DFT results

| compound | symmetry | case | theory | result |
|---|---|---|---|---|
| δ′-NbN | P6₃/mmc, no. 194 | - | r²SCAN+SOC | average DOS within approximately ±0.2 eV of the Fermi level 0.183 states/eV per atom; avg. Fermi velocity v_F 4.542 10⁵ m/s |
| antiperovskite GaCr₃N | - | [111] axis strained uniaxially by +1.5% | TPSS | average DOS within approximately ±0.2 eV of the Fermi level 1.015 states/eV per atom |